dried a-SiO<sub>2</sub> slab with a free OH coverage of 1.4 nm⁻² and strained Si exposed at the surface, surface O atom (bonded to Si, and to C of the adsorbate; 1.8 Å below the adsorbate-free surface's top heavy atom) beside reacted CO (inserted into a surface Si-O bond), surface concentration Γ = 0.69 nm⁻²; r2SCAN ΔSCF on r2SCAN+rVV10 geometries (remark: its lab check passed, but had no case like this; one small patch, and a learned potential made the glass; the surface is metastable, as it has a lower form; other products may be lower); core-level O 1s binding energy (from the vacuum level of the adsorbate-free surface, calibrated to one measured line) 538.41 eV; core-level O 1s binding-energy shift (relative to the substrate's own line) 0.24 eV; initial-state part of the O 1s shift (relative to the substrate's own line) 0.56 eV; final-state (screening) part of the O 1s shift (relative to the substrate's own line) -0.32 eV
monoclinic HfO<sub>2</sub>(-111) hydroxylated to 2.3 bridged and 2.3 terminal OH groups/nm², surface O atom (bonded to 2 H and Hf; donating an H bond to Cl; 0.2 Å above the adsorbate-free surface's top heavy atom) beside reacted Si2Cl6 (split into Cl5Si2 (on Hf and O) and Cl (on Hf)), surface concentration Γ = 0.76 nm⁻²; r2SCAN ΔSCF on r2SCAN+rVV10 geometries (remark: its lab check passed, but had no case like this; other products may be lower); core-level O 1s binding energy (from the vacuum level of the adsorbate-free surface, calibrated to one measured line) 539.14 eV; core-level O 1s binding-energy shift (relative to the substrate's own line) 3.94 eV; initial-state part of the O 1s shift (relative to the substrate's own line) 2.13 eV; final-state (screening) part of the O 1s shift (relative to the substrate's own line) 1.81 eV